Mn3NPt in #129 by r2SCAN+rVV10 => total magnetic moment per atom 0.00 μ_B/atom
lanarkite-type lead oxymolybdate by r2SCAN+rVV10 => total magnetic moment per atom 0.00 μ_B/atom
Cr3CsS5 in #12 by PBE => total magnetic moment per atom 0.33 μ_B/atom
Mn7V2O10 in P-1 by PBE+U (remark: the magnetic order is undecided) => total magnetic moment per atom 0.05 μ_B/atom
ClCr5S2Se5 in #8 by r2SCAN => total magnetic moment per atom 1.15 μ_B/atom
AgCuO2 in C2/m by HSE06 => total magnetic moment per atom 0.00 μ_B/atom
CaAl2S4 (calcium thioaluminate) in #82 by HSEsol => total magnetic moment per atom 0.00 μ_B/atom
InO3Ta in #146 by r2SCAN => total magnetic moment per atom 0.00 μ_B/atom
F6LaRb3 in #164 by r2SCAN => total magnetic moment per atom 0.00 μ_B/atom
AuClMo2S4 in #25 by r2SCAN+rVV10 => total magnetic moment per atom 0.00 μ_B/atom
LiYF4 (lithium yttrium fluoride) in #143 by r2SCAN0 => total magnetic moment per atom 0.00 μ_B/atom
AlNi3O8Rb in #160 by r2SCAN+rVV10 => total magnetic moment per atom 0.00 μ_B/atom
BiF5Rb2 in #63 by r2SCAN => total magnetic moment per atom 0.00 μ_B/atom
BaMn2Ge2 in I4/mmm by r2SCAN+rVV10 => total magnetic moment per atom 0.00 μ_B/atom
BaGe4LuRu4 in #123 by r2SCAN => total magnetic moment per atom 0.00 μ_B/atom
AlGaPt in #129 by r2SCAN => total magnetic moment per atom 0.00 μ_B/atom
BiKZn in #194 by r2SCAN => total magnetic moment per atom 0.00 μ_B/atom
HMn2O4 in #4 by r2SCAN+U => total magnetic moment per atom 1.00 μ_B/atom
TlBiTe2 (thallium bismuth ditelluride) in #166 by rev-vdW-DF2 => total magnetic moment per atom 0.00 μ_B/atom
LiY2AlSi2 in P-62m by r2SCAN => total magnetic moment per atom 0.11 μ_B/atom
Ga2Mg2O5 in #12 by r2SCAN => total magnetic moment per atom 0.00 μ_B/atom
GeLiZr in #129 by r2SCAN => total magnetic moment per atom 0.00 μ_B/atom
BrF2Fe in #71 by r2SCAN+U => total magnetic moment per atom 0.00 μ_B/atom
CsLiMoO4 (caesium lithium molybdate) in #82 by r2SCAN => total magnetic moment per atom 0.00 μ_B/atom